Calculated properties

Formula  Space group  Case  Functional  Result  expt.
hexagonal ZnSe  -  -0.75% uniaxial deformation along [1$\bar{1}$00]  HISS  calculated bandgap 2.9 eV  unstrained ZnSe (wurtzite, P63mc): band gap 2.8 eV (300 K, direct)
TlPbSbBr6  P312  -  PET-OMAD-S (machine-learned potential)  bulk modulus K 14 GPa  -